rVV10 predicts that GeBi4Te7 (space group P-3m1, trigonal) (-2.4% [11-20] uniaxial strain) has a cell volume per atom of 34.5 Å³/atom.